Relaxed structures from a DFT study of B on Al's site in Ga7AlAs8 (F-43m)

They can include metastable forms and reference structures, such as a clean host or a free molecule. Learned potentials proposed many of the starting structures, and made any amorphous part.

A periodic cell (Al3As32BGa28), relaxed in r2SCAN with forces of up to 0.15 eV/Å left:
64
Lattice="0 11.3396 0 -11.3396 0 0 0 0 11.3396" pbc="T T T"
Ga -8.502 2.835 0.004
Al 0.001 5.663 0
Ga -2.832 8.504 0.005
Al -5.673 11.335 0
As -7.069 1.45 1.441
As -1.415 1.42 1.416
As -9.885 4.269 1.444
As -4.245 4.253 1.411
As -7.083 7.091 1.412
As -1.444 7.07 1.442
As -9.917 9.922 1.415
As -4.265 9.892 1.443
Ga -8.5 0.014 2.83
Ga -11.321 2.837 2.829
Ga -0.007 8.504 2.829
Ga -2.832 11.329 2.831
Ga -5.652 2.891 2.886
Ga -8.44 5.682 2.891
Ga -2.895 5.665 2.895
Ga -5.669 8.441 2.894
As -1.412 4.253 4.246
As -7.082 9.924 4.245
As -9.896 1.44 4.266
As -4.25 1.412 4.252
As -9.925 7.085 4.251
As -1.443 9.893 4.263
As -6.918 4.413 4.404
As -4.429 6.905 4.43
Ga -5.669 -0.001 5.671
Ga -8.446 2.89 5.664
Ga -2.89 2.895 5.654
Ga -11.338 5.667 5.671
B -5.687 5.655 5.68
Ga -8.44 8.445 5.651
Ga -2.893 8.442 5.667
Al 0.001 11.335 5.672
As -4.41 4.42 6.915
As -6.919 6.928 6.92
As -7.086 1.42 7.085
As -1.442 1.449 7.067
As -9.918 4.249 7.085
As -1.414 7.092 7.082
As -9.885 9.891 7.066
As -4.243 9.923 7.083
Ga -5.664 2.891 8.444
Ga -8.446 5.67 8.445
Ga -2.889 5.682 8.44
Ga -5.653 8.447 8.441
Ga -2.831 0.016 8.499
Ga -0.007 2.835 8.501
Ga -11.321 8.506 8.498
Ga -8.5 11.329 8.498
As -9.922 1.412 9.92
As -4.268 1.44 9.897
As -7.085 4.25 9.916
As -1.443 4.269 9.886
As -9.895 7.07 9.896
As -4.25 7.085 9.921
As -7.068 9.893 9.885
As -1.417 9.92 9.914
Ga -2.829 2.836 11.322
Ga -5.669 5.667 11.336
Ga -8.5 8.507 11.322
Ga 0 11.337 11.337

A periodic cell (Al7As64BGa56), relaxed in r2SCAN:
128
Lattice="-11.3396 0 11.3396 0 11.3396 11.3396 -11.3396 11.3396 0" pbc="T T T"
Ga -11.339 11.337 0.001
As -1.417 1.419 1.417
As -4.253 4.254 1.418
As -7.084 7.085 1.417
As -9.918 9.921 1.419
Ga -5.671 2.834 2.836
Ga -8.504 5.668 2.835
As -4.253 1.415 4.254
As -7.086 4.254 4.254
As -1.417 4.254 4.253
As -9.923 7.085 4.254
As -4.255 7.084 4.255
As -12.784 9.895 4.264
As -7.084 9.921 4.254
As -9.895 12.786 4.261
Ga -2.835 2.835 5.671
Al -5.669 5.669 5.67
Ga -8.505 8.504 5.672
Al -11.339 11.341 5.661
As -7.085 1.415 7.085
As -9.921 4.253 7.086
As -4.253 4.254 7.086
As -12.758 7.089 7.087
As -7.084 7.085 7.084
As -1.416 7.085 7.085
As -15.591 9.92 7.089
As -9.925 9.926 7.083
As -4.253 9.92 7.085
As -12.753 12.754 7.082
As -7.088 12.757 7.087
As -9.919 15.591 7.088
Ga -8.503 5.672 8.504
Ga -2.835 5.668 8.504
Ga -11.337 8.507 8.504
Ga -5.672 8.504 8.505
Ga -14.172 11.341 8.505
Ga -8.505 11.337 8.505
Ga -17.006 14.174 8.504
Ga -11.341 14.174 8.505
As -9.922 1.417 9.923
As -12.783 4.264 9.894
As -7.086 4.253 9.922
As -15.593 7.088 9.919
As -9.925 7.086 9.924
As -4.254 7.085 9.924
As -18.415 9.896 9.895
As -12.757 9.922 9.923
As -7.082 9.927 9.925
As -1.418 9.922 9.92
As -15.594 12.754 9.925
As -9.922 12.758 9.922
As -4.26 12.786 9.895
As -12.754 15.596 9.925
As -7.089 15.592 9.919
As -9.895 18.417 9.895
Al -11.339 5.665 11.337
Ga -14.175 8.505 11.341
Ga -8.504 8.506 11.337
Al -17.017 11.342 11.338
Ga -11.338 11.339 11.339
Al -5.66 11.342 11.338
Ga -19.843 14.177 11.349
Ga -14.173 14.174 11.337
Ga -8.505 14.174 11.341
Ga -17.01 17.009 11.343
Al -11.339 17.018 11.339
Ga -14.176 19.843 11.349
As -9.896 4.265 12.782
As -12.753 7.085 12.752
As -7.088 7.089 12.759
As -15.596 9.927 12.752
As -9.922 9.921 12.758
As -4.263 9.896 12.784
As -18.417 12.784 12.783
As -12.757 12.755 12.756
As -7.083 12.755 12.753
As -15.59 15.591 12.76
As -9.924 15.597 12.754
As -12.783 18.417 12.784
Ga -14.173 5.673 14.174
Ga -17.005 8.504 14.174
Ga -11.341 8.504 14.176
Ga -19.84 11.349 14.178
Ga -14.174 11.337 14.174
Ga -8.504 11.342 14.173
Ga -22.669 14.179 14.175
Ga -17.003 14.228 14.228
Ga -11.337 14.174 14.171
Ga -19.789 17.015 14.228
Ga -14.229 17.004 14.229
Ga -17.014 19.789 14.229
Ga -11.348 19.843 14.177
Ga -14.175 22.669 14.176
As -9.918 7.088 15.592
As -12.753 9.927 15.595
As -7.089 9.918 15.59
As -15.592 12.758 15.59
As -9.926 12.755 15.594
As -12.759 15.591 15.589
As -18.267 15.751 15.751
As -15.753 18.266 15.753
Ga -14.172 8.504 17.006
Ga -17.008 11.342 17.009
Al -11.339 11.342 17.017
Ga -19.789 14.229 17.015
Ga -14.229 14.228 17.002
Ga -8.503 14.173 17.007
Ga -22.675 17.009 17.009
B -17.008 17.005 17.01
Ga -11.342 17.008 17.009
Ga -19.789 19.789 17.005
Ga -14.229 19.789 17.015
Ga -17.009 22.674 17.008
As -15.749 15.75 18.269
As -18.264 18.264 18.264
As -9.895 9.897 18.415
As -12.783 12.785 18.417
Ga -14.177 11.349 19.84
Ga -17.016 14.228 19.789
Ga -11.348 14.177 19.843
Ga -19.788 17.004 19.788
Ga -14.228 17.017 19.79
Ga -22.668 19.842 19.841
Ga -17.004 19.789 19.788
Ga -19.842 22.67 19.842
Ga -14.175 14.178 22.67
Ga -17.009 17.008 22.676
Ga -19.839 19.841 22.669

A periodic cell (Al3As32BGa28), relaxed in HSE06:
64
Lattice="0 11.3396 0 -11.3396 0 0 0 0 11.3396" pbc="T T T"
Ga -8.502 2.835 0.004
Al 0.001 5.663 0
Ga -2.832 8.504 0.005
Al -5.673 11.335 0
As -7.069 1.45 1.441
As -1.415 1.42 1.416
As -9.885 4.269 1.444
As -4.245 4.253 1.411
As -7.083 7.091 1.412
As -1.444 7.07 1.442
As -9.917 9.922 1.415
As -4.265 9.892 1.443
Ga -8.5 0.014 2.83
Ga -11.321 2.837 2.829
Ga -0.007 8.504 2.829
Ga -2.832 11.329 2.831
Ga -5.652 2.891 2.886
Ga -8.44 5.682 2.891
Ga -2.895 5.665 2.895
Ga -5.669 8.441 2.894
As -1.412 4.253 4.246
As -7.082 9.924 4.245
As -9.896 1.44 4.266
As -4.25 1.412 4.252
As -9.925 7.085 4.251
As -1.443 9.893 4.263
As -6.918 4.413 4.404
As -4.429 6.905 4.43
Ga -5.669 -0.001 5.671
Ga -8.446 2.89 5.664
Ga -2.89 2.895 5.654
Ga -11.338 5.667 5.671
B -5.687 5.655 5.68
Ga -8.44 8.445 5.651
Ga -2.893 8.442 5.667
Al 0.001 11.335 5.672
As -4.41 4.42 6.915
As -6.919 6.928 6.92
As -7.086 1.42 7.085
As -1.442 1.449 7.067
As -9.918 4.249 7.085
As -1.414 7.092 7.082
As -9.885 9.891 7.066
As -4.243 9.923 7.083
Ga -5.664 2.891 8.444
Ga -8.446 5.67 8.445
Ga -2.889 5.682 8.44
Ga -5.653 8.447 8.441
Ga -2.831 0.016 8.499
Ga -0.007 2.835 8.501
Ga -11.321 8.506 8.498
Ga -8.5 11.329 8.498
As -9.922 1.412 9.92
As -4.268 1.44 9.897
As -7.085 4.25 9.916
As -1.443 4.269 9.886
As -9.895 7.07 9.896
As -4.25 7.085 9.921
As -7.068 9.893 9.885
As -1.417 9.92 9.914
Ga -2.829 2.836 11.322
Ga -5.669 5.667 11.336
Ga -8.5 8.507 11.322
Ga 0 11.337 11.337

A periodic cell (Al3As32BGa28), relaxed in DD-RSH-CAM:
64
Lattice="0 11.3396 0 -11.3396 0 0 0 0 11.3396" pbc="T T T"
Ga -8.502 2.836 0.004
Al -11.338 5.664 0
Ga -2.832 8.504 0.006
Al -5.672 11.335 -0.001
As -7.065 1.443 1.436
As -1.415 1.42 1.416
As -9.89 4.273 1.439
As -4.245 4.253 1.41
As -7.082 7.09 1.411
As -1.44 7.064 1.438
As -9.917 9.922 1.415
As -4.272 9.896 1.439
Ga -8.5 0.013 2.831
Ga -11.322 2.836 2.83
Ga -0.008 8.504 2.829
Ga -2.832 11.328 2.831
Ga -5.652 2.891 2.886
Ga -8.44 5.682 2.891
Ga -2.895 5.665 2.895
Ga -5.67 8.44 2.895
As -1.412 4.253 4.246
As -9.924 7.087 4.25
As -7.081 9.925 4.245
As -9.9 1.436 4.269
As -4.249 1.413 4.251
As -1.438 9.897 4.27
As -6.914 4.417 4.41
As -4.432 6.902 4.433
Ga -5.668 -0.001 5.671
Ga -8.447 2.89 5.665
Ga -2.889 2.895 5.655
Ga -11.337 5.667 5.67
B -5.687 5.656 5.679
Ga -8.439 8.445 5.652
Ga -2.894 8.441 5.668
Al -11.338 11.335 5.671
As -4.417 4.425 6.91
As -6.914 6.922 6.916
As -7.086 1.42 7.085
As -1.438 1.443 7.062
As -9.918 4.25 7.085
As -1.413 7.092 7.082
As -9.891 9.895 7.061
As -4.243 9.923 7.082
Ga -5.665 2.891 8.445
Ga -8.447 5.669 8.446
Ga -2.889 5.681 8.439
Ga -5.654 8.448 8.441
Ga -2.831 0.015 8.501
Ga -0.008 2.835 8.5
Ga -11.322 8.505 8.499
Ga -8.5 11.328 8.498
As -9.921 1.414 9.919
As -4.271 1.437 9.9
As -7.084 4.251 9.916
As -1.438 4.274 9.892
As -9.899 7.066 9.899
As -4.249 7.086 9.92
As -7.064 9.898 9.892
As -1.416 9.92 9.914
Ga -2.83 2.835 11.322
Ga -5.668 5.668 11.335
Ga -8.501 8.506 11.323
Ga 0 11.337 11.337
